Formula & Space group & Functional & Energy of formation [eV per atom] \\
\hline
CuNiRhF6 & P42nm & r2SCAN+U & -1.83 \\